Relaxed structures from a DFT study of C2H5 adsorbed on Rh(111) precovered with 1.9 acac per nm²

They can include metastable forms and reference structures, such as a clean host or a free molecule. Learned potentials proposed many of the starting structures, and made any amorphous part.

A slab (C17H26O6Rh100), relaxed in rev-vdW-DF2 with the first 50 atoms held:
149
Lattice="13.4753 0 0 -6.7377 11.67 0 0 0 25" pbc="T T F"
Rh 0 1.556 6
Rh 2.695 1.556 6
Rh 5.39 1.556 6
Rh 8.085 1.556 6
Rh 10.78 1.556 6
Rh -1.347 3.89 6
Rh 1.348 3.89 6
Rh 4.043 3.89 6
Rh 6.738 3.89 6
Rh 9.433 3.89 6
Rh -2.695 6.224 6
Rh 0 6.224 6
Rh 2.695 6.224 6
Rh 5.39 6.224 6
Rh 8.085 6.224 6
Rh -4.043 8.558 6
Rh -1.347 8.558 6
Rh 1.348 8.558 6
Rh 4.043 8.558 6
Rh 6.738 8.558 6
Rh -5.39 10.892 6
Rh -2.695 10.892 6
Rh 0 10.892 6
Rh 2.695 10.892 6
Rh 5.39 10.892 6
Rh 1.348 0.778 8.2
Rh 4.043 0.778 8.2
Rh 6.738 0.778 8.2
Rh 9.433 0.778 8.2
Rh 12.128 0.778 8.2
Rh 0 3.112 8.2
Rh 2.695 3.112 8.2
Rh 5.39 3.112 8.2
Rh 8.085 3.112 8.2
Rh 10.78 3.112 8.2
Rh -1.347 5.446 8.2
Rh 1.348 5.446 8.2
Rh 4.043 5.446 8.2
Rh 6.738 5.446 8.2
Rh 9.433 5.446 8.2
Rh -2.695 7.78 8.2
Rh 0 7.78 8.2
Rh 2.695 7.78 8.2
Rh 5.39 7.78 8.2
Rh 8.085 7.78 8.2
Rh -4.043 10.114 8.2
Rh -1.347 10.114 8.2
Rh 1.348 10.114 8.2
Rh 4.043 10.114 8.2
Rh 6.738 10.114 8.2
Rh 6.741 2.343 10.345
Rh -2.698 9.334 10.345
Rh 2.696 0.004 10.352
Rh 5.4 0.004 10.355
Rh -1.322 2.318 10.382
Rh 1.356 2.332 10.354
Rh 9.434 2.342 10.378
Rh 4.049 2.368 10.37
Rh 0.023 4.654 10.38
Rh 2.692 4.666 10.374
Rh 5.376 4.701 10.43
Rh 8.089 4.672 10.366
Rh 10.776 4.653 10.367
Rh -4.037 7.002 10.359
Rh -1.347 6.995 10.355
Rh 1.345 7.01 10.355
Rh 4.044 7.006 10.355
Rh 6.761 6.996 10.378
Rh -0.028 9.332 10.407
Rh 5.392 9.329 10.361
Rh -5.391 9.353 10.448
Rh 2.689 9.352 10.367
Rh 1.351 11.656 10.397
Rh 4.04 11.662 10.366
Rh 6.723 11.654 10.374
Rh 2.727 1.556 12.532
Rh 5.398 1.561 12.503
Rh 8.076 1.561 12.517
Rh 10.773 1.567 12.499
Rh -1.333 3.887 12.51
Rh 6.734 3.865 12.512
Rh -2.662 6.2 12.545
Rh 0.013 6.218 12.513
Rh 2.672 6.236 12.509
Rh 1.326 8.543 12.523
Rh 6.788 8.523 12.536
Rh -2.675 10.921 12.494
Rh -0.052 1.521 12.551
Rh 4.043 3.905 12.625
Rh 9.448 3.872 12.593
Rh 5.407 6.258 12.59
Rh 3.998 8.534 12.575
Rh -4.025 8.634 12.555
Rh -1.369 8.554 12.59
Rh -5.4 10.923 12.595
Rh 2.676 10.876 12.581
Rh 1.338 3.872 12.723
Rh 8.126 6.194 12.665
Rh -0.023 10.913 12.656
Rh 5.35 10.865 12.652
O 0.924 0.61 14.259
O 5.906 7.767 14.286
O -2.875 8.213 14.28
C 1.987 1.488 14.478
C -3.069 6.857 14.5
C 4.825 8.603 14.516
C 1.469 2.877 14.645
O 3.585 4.06 14.637
O 9.227 4.131 14.623
C 8.955 6.524 14.641
C 5.246 10.035 14.636
O 3.022 10.943 14.617
C -0.048 11.144 14.746
C 2.281 4.041 14.849
C 8.473 5.187 14.841
C 4.301 11.091 14.856
H 5.764 0.023 14.983
H 7.556 0.123 14.951
H 0.465 2.922 15.089
H 8.338 7.327 15.068
H 6.244 10.184 15.073
H 6.65 4.083 15.19
H 1.86 6.138 15.194
H -1.07 6.559 15.249
H 0.9 9.232 15.191
H -3.428 11.624 15.229
H 10.908 1.536 15.263
H 3.757 6.981 15.42
H -0.872 9.234 15.407
C 2.983 0.973 15.493
H 3.856 1.637 15.549
C -2.101 6.281 15.512
C 0.038 9.841 15.516
C 7.202 4.941 15.612
H -2.19 5.187 15.552
H 6.55 5.822 15.626
C 3.916 8.053 15.591
H 2.955 8.581 15.616
C 11.417 0.639 15.657
H 12.502 0.795 15.673
C 1.724 5.165 15.69
H 0.655 5.023 15.891
H 2.501 0.933 16.489
H -2.331 6.697 16.511
H 7.479 4.672 16.647
H 2.273 5.191 16.647
H 4.411 8.176 16.574
H 0.181 10.051 16.595
H 11.055 0.487 16.689

A slab (C17H26O6Rh100), relaxed in rev-vdW-DF2 with the first 50 atoms held:
149
Lattice="13.4753 0 0 -6.7377 11.67 0 0 0 25" pbc="T T F"
Rh 0 1.556 6
Rh 2.695 1.556 6
Rh 5.39 1.556 6
Rh 8.085 1.556 6
Rh 10.78 1.556 6
Rh -1.347 3.89 6
Rh 1.348 3.89 6
Rh 4.043 3.89 6
Rh 6.738 3.89 6
Rh 9.433 3.89 6
Rh -2.695 6.224 6
Rh 0 6.224 6
Rh 2.695 6.224 6
Rh 5.39 6.224 6
Rh 8.085 6.224 6
Rh -4.043 8.558 6
Rh -1.347 8.558 6
Rh 1.348 8.558 6
Rh 4.043 8.558 6
Rh 6.738 8.558 6
Rh -5.39 10.892 6
Rh -2.695 10.892 6
Rh 0 10.892 6
Rh 2.695 10.892 6
Rh 5.39 10.892 6
Rh 1.348 0.778 8.2
Rh 4.043 0.778 8.2
Rh 6.738 0.778 8.2
Rh 9.433 0.778 8.2
Rh 12.128 0.778 8.2
Rh 0 3.112 8.2
Rh 2.695 3.112 8.2
Rh 5.39 3.112 8.2
Rh 8.085 3.112 8.2
Rh 10.78 3.112 8.2
Rh -1.347 5.446 8.2
Rh 1.348 5.446 8.2
Rh 4.043 5.446 8.2
Rh 6.738 5.446 8.2
Rh 9.433 5.446 8.2
Rh -2.695 7.78 8.2
Rh 0 7.78 8.2
Rh 2.695 7.78 8.2
Rh 5.39 7.78 8.2
Rh 8.085 7.78 8.2
Rh -4.043 10.114 8.2
Rh -1.347 10.114 8.2
Rh 1.348 10.114 8.2
Rh 4.043 10.114 8.2
Rh 6.738 10.114 8.2
Rh 6.74 2.337 10.345
Rh 0.005 4.666 10.34
Rh 8.086 4.678 10.345
Rh 1.346 6.995 10.349
Rh 2.693 9.336 10.342
Rh 0.002 -0.001 10.357
Rh 10.78 0.023 10.367
Rh 1.338 2.314 10.387
Rh 4.05 2.325 10.41
Rh 9.423 2.321 10.434
Rh 12.129 2.326 10.368
Rh 2.714 4.649 10.358
Rh -2.693 4.675 10.359
Rh 5.386 4.681 10.373
Rh -4.035 7.001 10.363
Rh -1.354 7.017 10.399
Rh 4.045 6.996 10.355
Rh 6.713 7.024 10.446
Rh -2.684 9.338 10.374
Rh 0.008 9.306 10.409
Rh 5.374 9.329 10.385
Rh 8.083 9.328 10.353
Rh -4.036 11.648 10.421
Rh -1.347 11.661 10.355
Rh 1.347 11.668 10.351
Rh 2.692 1.549 12.52
Rh 5.405 1.632 12.541
Rh -1.33 3.913 12.49
Rh 1.335 3.896 12.515
Rh 6.763 3.937 12.492
Rh 9.432 3.915 12.523
Rh -0.004 6.205 12.503
Rh 2.664 6.202 12.54
Rh 8.1 6.229 12.525
Rh -4.026 8.529 12.504
Rh 4.024 8.605 12.527
Rh -5.339 10.851 12.545
Rh 0.029 10.901 12.536
Rh 2.702 10.922 12.498
Rh 5.373 10.909 12.542
Rh 8.06 1.577 12.604
Rh 10.778 1.563 12.609
Rh 4.01 3.894 12.584
Rh -1.319 8.556 12.601
Rh 1.384 8.565 12.581
Rh 6.746 8.586 12.606
Rh 0.009 1.557 12.704
Rh -2.709 6.196 12.673
Rh 5.373 6.231 12.717
Rh -2.659 10.907 12.728
O 6.66 1.296 14.253
O 2.837 8.238 14.264
O 7.164 9.989 14.275
C 3.01 6.877 14.489
C 6.12 10.882 14.5
C -0.272 11.605 14.484
C -0.101 0.607 14.637
O 11.222 1.711 14.618
O 4.177 4.139 14.617
O -1.498 8.91 14.613
C 4.458 6.532 14.665
C -1.726 11.306 14.655
C -0.948 1.752 14.821
C -2.619 6.016 14.757
C -2.239 9.981 14.838
C 4.92 5.191 14.873
H 10.051 3.979 14.98
H -1.561 5.802 14.985
H 4.434 0.454 15.109
H 0.899 0.677 15.086
H -2.823 7.042 15.089
H 5.061 7.317 15.143
H -0.806 3.868 15.229
H 8.866 5.296 15.228
H 0.994 6.611 15.219
H -4.109 8.966 15.249
H 1.739 11.284 15.196
H 6.716 4.079 15.305
H 4.702 9.445 15.302
C 9.916 5.006 15.378
H 2.094 5.225 15.541
C 2.021 6.32 15.492
H 0.611 9.933 15.534
C 5.132 10.422 15.549
C 0.707 11.025 15.481
C -0.444 2.914 15.64
H 4.314 11.15 15.642
H 0.653 2.936 15.683
C 6.146 4.932 15.707
C -3.471 9.756 15.676
H 6.79 5.818 15.775
H -4.074 10.668 15.776
H 10.086 4.93 16.472
H 2.245 6.74 16.491
H 5.655 10.349 16.522
H 0.506 11.458 16.479
H -0.846 2.818 16.665
H 5.813 4.653 16.722
H -3.146 9.424 16.678

A slab (C17H26O6Rh100), relaxed in rev-vdW-DF2 with the first 50 atoms held:
149
Lattice="13.4753 0 0 -6.7377 11.67 0 0 0 25" pbc="T T F"
Rh 0 1.556 6
Rh 2.695 1.556 6
Rh 5.39 1.556 6
Rh 8.085 1.556 6
Rh 10.78 1.556 6
Rh -1.347 3.89 6
Rh 1.348 3.89 6
Rh 4.043 3.89 6
Rh 6.738 3.89 6
Rh 9.433 3.89 6
Rh -2.695 6.224 6
Rh 0 6.224 6
Rh 2.695 6.224 6
Rh 5.39 6.224 6
Rh 8.085 6.224 6
Rh -4.043 8.558 6
Rh -1.347 8.558 6
Rh 1.348 8.558 6
Rh 4.043 8.558 6
Rh 6.738 8.558 6
Rh -5.39 10.892 6
Rh -2.695 10.892 6
Rh 0 10.892 6
Rh 2.695 10.892 6
Rh 5.39 10.892 6
Rh 1.348 0.778 8.2
Rh 4.043 0.778 8.2
Rh 6.738 0.778 8.2
Rh 9.433 0.778 8.2
Rh 12.128 0.778 8.2
Rh 0 3.112 8.2
Rh 2.695 3.112 8.2
Rh 5.39 3.112 8.2
Rh 8.085 3.112 8.2
Rh 10.78 3.112 8.2
Rh -1.347 5.446 8.2
Rh 1.348 5.446 8.2
Rh 4.043 5.446 8.2
Rh 6.738 5.446 8.2
Rh 9.433 5.446 8.2
Rh -2.695 7.78 8.2
Rh 0 7.78 8.2
Rh 2.695 7.78 8.2
Rh 5.39 7.78 8.2
Rh 8.085 7.78 8.2
Rh -4.043 10.114 8.2
Rh -1.347 10.114 8.2
Rh 1.348 10.114 8.2
Rh 4.043 10.114 8.2
Rh 6.738 10.114 8.2
Rh 6.747 2.341 10.348
Rh 1.35 6.991 10.349
Rh -2.686 9.326 10.35
Rh 5.403 0.018 10.368
Rh 8.065 0.008 10.437
Rh 10.772 0.002 10.352
Rh 1.335 2.332 10.352
Rh 4.021 2.332 10.368
Rh 9.425 2.336 10.377
Rh -1.354 2.358 10.369
Rh 2.697 4.646 10.431
Rh 0.003 4.659 10.372
Rh 5.386 4.67 10.353
Rh 8.112 4.662 10.367
Rh -4.035 7.007 10.373
Rh -1.366 6.981 10.37
Rh 4.039 7.005 10.365
Rh 6.746 7.009 10.351
Rh -5.375 9.348 10.431
Rh 0.006 9.338 10.355
Rh 2.704 9.335 10.363
Rh 5.386 9.331 10.367
Rh -4.031 11.65 10.367
Rh 6.735 11.663 10.358
Rh -2.695 4.668 10.452
Rh 2.699 1.517 12.498
Rh 10.784 1.519 12.508
Rh 5.356 1.57 12.501
Rh 0.027 6.247 12.503
Rh 2.706 6.222 12.529
Rh 8.051 6.238 12.506
Rh 5.39 6.251 12.507
Rh 1.375 8.542 12.51
Rh 6.724 8.568 12.529
Rh -2.666 10.919 12.506
Rh 2.691 10.873 12.529
Rh 5.36 10.867 12.52
Rh -0.044 1.525 12.564
Rh -1.337 3.867 12.598
Rh 4.05 3.884 12.594
Rh 6.734 3.936 12.553
Rh 9.406 3.895 12.598
Rh -2.686 6.246 12.603
Rh -1.309 8.539 12.556
Rh -5.388 10.906 12.59
Rh -0.011 10.887 12.597
Rh 8.074 1.568 12.713
Rh 1.344 3.874 12.7
Rh 4.042 8.547 12.707
Rh -4.03 8.563 12.702
O 1.849 0.625 14.248
O 4.999 2.764 14.243
O -1.456 10.621 14.249
C 0.788 1.493 14.49
C 6.277 3.26 14.486
C -1.681 9.267 14.489
C 7.262 2.145 14.642
C 1.273 2.901 14.631
O 9.236 3.537 14.601
O -0.908 3.944 14.597
O -2.964 6.581 14.601
C -3.143 8.991 14.633
C 8.668 2.365 14.823
C 0.396 4.025 14.802
C -3.685 7.672 14.802
C 4.069 8.284 14.786
H 3.426 7.409 14.989
H 5.109 8.008 15.036
H 6.846 1.231 15.089
H 2.277 2.991 15.07
H 0.503 6.151 15.14
H 7.897 6.703 15.137
H -3.72 9.818 15.069
H 10.457 1.22 15.172
H 5.632 5.18 15.253
H 0.293 8.826 15.264
H 2.581 9.789 15.305
H 6.207 11.652 15.295
H 4.258 10.371 15.381
C 6.295 4.347 15.537
C -0.763 8.694 15.546
C -0.154 0.982 15.557
C 9.479 1.399 15.646
C 0.859 5.216 15.603
C 8.525 7.481 15.599
C 3.612 9.5 15.568
H 12.482 1.675 15.688
H 7.316 4.718 15.683
H 1.953 5.251 15.688
H -0.976 7.628 15.693
H 7.946 8.412 15.676
H 8.963 0.44 15.779
H 0.399 0.907 16.512
H 5.93 3.922 16.492
H -0.94 9.229 16.498
H 9.666 1.857 16.633
H 0.414 5.153 16.612
H 8.797 7.133 16.611
H 3.634 9.294 16.657
